DFT results

tetragonal CsAgOsO$_{4}$ (I$\bar{4}$, no. 82) by LDA → harmonic average of the effective mass of holes over crystal directions 2.821 m_0
Li2ThBr6 (P-31m) by optB88-vdW → formation energy from the elements -2.00 eV per atom
In2BNP2 (Cm), -2.25% uniaxial strain along [001] by r²SCAN → strain energy per atom 3.272 meV/atom, uniaxial stress (tension positive) -2.686 GPa
trigonal BaZrSb$_{2}$O$_{8}$ (P$\bar{3}$m1, no. 164) by r2SCAN+D3(BJ)-ATM → atomic volume 17.8 A^3/atom
L12 Ni$_{3}$Mn (Pm$\bar{3}$m, no. 221), on the lattice of Ni3Pd by LDA (remark: doubtful) → average electron speed at the Fermi level 2.033 10⁵ m/s
rhombohedral NaYIn$_{2}$I$_{6}$ (R3, no. 146) by r2SCAN+rVV10 → formation energy from the elements -1.36 eV per atom
monoclinic Ca$_{2}$ZrGeN$_{4}$ (P2/m, no. 10), at 4 GPa by mTASK → calculated E$_{g}$ 1.60 eV
tetragonal VReAs (P4/nmm, no. 129) by r²SCAN → calculated E$_{g}$ 0.00 eV